Zr5Mg4 (P63/mmc, hexagonal) by r2SCAN -> heat of formation 0.03 eV/atom